Computed values

tetragonal CoPt(101)/cubic Mg2Sn(111) junction by r2SCAN+rVV10 (remark: this method failed a lab check: work of separation) -> interfacial work of separation 2.14 J/m2
tetragonal BaCu2O2(112)/cubic CeO2(111) junction by r2SCAN+rVV10 -> interfacial work of separation 1.41 J/m2, shortest distance across the interface 1.78 Å, potential step due to the interface dipole 0.19 eV
P21/c As2Se3(010) on Fm-3m Rb2TeCl6(110) by r2SCAN+rVV10 -> interfacial work of separation 0.14 J/m2, shortest distance across the interface 3.22 Å, potential step due to the interface dipole 0.07 eV
antifluorite Ir2P(110)/CdSb-type ZnAs(010) junction by r2SCAN+rVV10 (remark: this method failed a lab check: work of separation) -> interfacial work of separation 2.20 J/m2
hexagonal MnBi(10-10)/zinc-blende ZnTe(110) junction by r2SCAN+rVV10 (remark: this method failed a lab check: work of separation) -> interfacial work of separation 0.81 J/m2
tetragonal Ta3B2(100)/hexagonal NbN(10-10) junction by r2SCAN+rVV10 -> interfacial work of separation 3.70 J/m2, shortest distance across the interface 1.96 Å, contact potential difference Φ(Ta3B2) − Φ(NbN) -1.28 eV
Fm-3m PaN(100) on I4/mmm CaO2(001) by r2SCAN+rVV10 (remark: this method failed a lab check: work of separation) -> interfacial work of separation 8.41 J/m2
Cr(110)/orthorhombic perovskite-structured CaZrO3(001) by r2SCAN+rVV10 (remark: this method failed a lab check: a work of adhesion's change between two substrates) -> interfacial work of separation 2.00 J/m2, work of adhesion (capped at twice the metal surface energy) 2.00 J/m2, equilibrium wetting angle θeq 111 °
Pnma CaMnO3(001) on P21/m ZrSe3(001) by r2SCAN+rVV10 -> interfacial work of separation 0.42 J/m2, shortest distance across the interface 3.28 Å, potential step due to the interface dipole 0.29 eV
palmierite-type Ba3V2O8(01-12)/tetragonal AlInP2(100) [zincblende (110)] junction by r2SCAN+rVV10 -> interfacial work of separation 1.32 J/m2, shortest distance across the interface 1.84 Å, potential step due to the interface dipole -2.44 eV
trigonal NiTe2(0001)/orthorhombic SiS2(110) junction by r2SCAN+rVV10 (remark: this method failed a lab check: work of separation) -> interfacial work of separation 0.17 J/m2
Fe(110)/CrB-structured VB(101) by r2SCAN+rVV10 -> interfacial work of separation 4.62 J/m2, work of adhesion (capped at twice the metal surface energy) 4.62 J/m2, equilibrium wetting angle θeq 51 °, interface spacing 1.54 Å
orthorhombic ZrSi(001)/orthorhombic Si2N2O(110) junction by r2SCAN+rVV10 (remark: this method failed a lab check: work of separation) -> interfacial work of separation 2.03 J/m2
Mo(110)/Sn-terminated 211 MAX-structured Zr2SnC(0001) by r2SCAN+rVV10 -> interfacial work of separation 3.58 J/m2, work of adhesion (capped at twice the metal surface energy) 3.58 J/m2, equilibrium wetting angle θeq 86 °, interface spacing 2.34 Å
rock-salt HoN(100)/tetragonal Cu2WS4(001) junction by r2SCAN+rVV10 -> interfacial work of separation 0.51 J/m2, shortest distance across the interface 3.07 Å, potential step due to the interface dipole -0.74 eV
NiAl(110)/FeB-structured HfSi(111) by r2SCAN+rVV10 -> interfacial work of separation 2.87 J/m2, work of adhesion (capped at twice the metal surface energy) 2.87 J/m2, equilibrium wetting angle θeq 64 °, interface spacing 1.32 Å
tetragonal BaTiO3(110)/tetragonal ZnSiAs2(110) junction by r2SCAN+rVV10 -> interfacial work of separation 1.35 J/m2, shortest distance across the interface 1.69 Å, potential step due to the interface dipole -1.69 eV
P-62m Pd2Si(10-10) on P42/ncm AuI(001) by r2SCAN+rVV10 (remark: this method failed a lab check: work of separation) -> interfacial work of separation 0.53 J/m2
Cu(111)/Ca-terminated orthorhombic perovskite-structured CaZrO3(010) by r2SCAN+rVV10 (remark: this method failed a lab check: a work of adhesion's change between two substrates) -> interfacial work of separation 0.96 J/m2, work of adhesion (capped at twice the metal surface energy) 0.96 J/m2, equilibrium wetting angle θeq 119 °
Im-3m Ta(110) on P-3m1 HfSe2(0001) by r2SCAN+rVV10 (remark: this method failed a lab check: work of separation) -> interfacial work of separation 1.57 J/m2
tetragonal AgInS2(101)/tetragonal Sr4As2O(110) junction by r2SCAN+rVV10 -> interfacial work of separation 1.18 J/m2, shortest distance across the interface 2.58 Å, potential step due to the interface dipole 2.94 eV
delafossite PtCoO2(01-12)/rhombohedral RbIO3(11-20) junction by r2SCAN+rVV10 (remark: this method failed a lab check: work of separation) -> interfacial work of separation 1.14 J/m2
hexagonal MoS2(0001)/trigonal GaPO4(0001) junction by r2SCAN+rVV10 -> interfacial work of separation 0.30 J/m2
C2/m CuAl(10-1) on C2/m TaAs2(100) by r2SCAN+rVV10 -> interfacial work of separation 2.30 J/m2, shortest distance across the interface 2.32 Å, contact potential difference Φ(CuAl) − Φ(TaAs2) -0.64 eV
hexagonal WN(0001)/α-BiTaO4(010) junction by r2SCAN+rVV10 (remark: this method failed a lab check: work of separation) -> interfacial work of separation 0.74 J/m2
Bi(0001)/FeSi-structured CoSi(110) by r2SCAN+rVV10 -> interfacial work of separation 1.00 J/m2, work of adhesion (capped at twice the metal surface energy) 0.62 J/m2, equilibrium wetting angle θeq 0 °, interface spacing 1.51 Å
hexagonal MoC(11-20)/pyroxene-type BiGaO3(001) junction by r2SCAN+rVV10 (remark: this method failed a lab check: work of separation) -> interfacial work of separation 2.21 J/m2
cubic Ir3Ge7(110)/hexagonal Pd2Si(11-21) junction by r2SCAN+rVV10 -> interfacial work of separation 2.39 J/m2, shortest distance across the interface 2.35 Å, contact potential difference Φ(Ir3Ge7) − Φ(Pd2Si) -0.29 eV
cubic CuBr(110)/zinc-blende BeTe(110) junction by r2SCAN+rVV10 -> interfacial work of separation 0.79 J/m2, minimum film–substrate interatomic distance 2.31 Å, interface dipole barrier -0.17 eV
La(111) on Al-ended Ti3AlC2(0001) (312 MAX structure) by r2SCAN+rVV10 -> interfacial work of separation 2.42 J/m2, work of adhesion (capped at twice the metal surface energy) 1.70 J/m2, equilibrium wetting angle θeq 0 °, interface spacing 2.50 Å
P63/mmc Co(0001) on P63/mmc MoTe2(0001) by r2SCAN+rVV10 (remark: this method failed a lab check: work of separation) -> interfacial work of separation 1.19 J/m2
cubic TiC(100)/hexagonal Cr2AlC(10-10) junction by r2SCAN+rVV10 -> interfacial work of separation 1.64 J/m2, shortest distance across the interface 1.98 Å, contact potential difference Φ(TiC) − Φ(Cr2AlC) 0.18 eV